We ran DFT (r2SCAN) on the (10-13) surface of LaCuSb (P63/mmc) and found that its surface energy γ is 0.94 J/m2.
We ran r2SCAN+rVV10 on ordered Mg0.4Cd0.6Te0.2Se0.8(101) (I-4m2, no. 119) and found that its surface energy γ is 0.57 J/m2.
We ran DFT (r2SCAN) on GaTi2C MAX phase(10-10) (P63/mmc, no. 194) and found that its surface energy γ is 2.01 J/m2.
When tetragonal garnet calcium metagermanate(110) is calculated with DFT (r2SCAN), the surface energy γ is 1.47 J/m2.
When a (111)-oriented surface of TiO(SO4) (titanyl sulfate) (P4/n, no. 85) is calculated with r2SCAN+U, the surface energy γ is 0.56 J/m2.
When AlGa3In2As6(111) (P1, no. 1) is calculated with r2SCAN+rVV10, the surface energy γ is 0.81 J/m2.
When Ta3Y8PbO21(111) (C2, no. 5) is calculated with DFT (r2SCAN) (remark: may be polar), the surface energy γ is 1.22 J/m2.
We ran DFT (r2SCAN) on Re3CrC2(0001) (P-6m2, no. 187) (spin-restricted) and found that its surface energy γ is 3.49 J/m2.
We ran DFT (r2SCAN) on a (213)-oriented surface of Nb5Si3 (pentaniobium trisilicide) (I4/mcm, no. 140) and found that its surface energy γ is 2.37 J/m2.
When TiRbO3(121) (P-1, no. 2) is calculated with DFT (r2SCAN), the surface energy γ is 0.39 J/m2.
We ran DFT (r2SCAN) on the (10-10) surface of SmPd2Pb (P63/mmc) and found that its surface energy γ is 1.14 J/m2.
We ran DFT (r2SCAN) on the (101) surface of CaCu9In2 (P4/mbm) and found that its surface energy γ is 1.28 J/m2.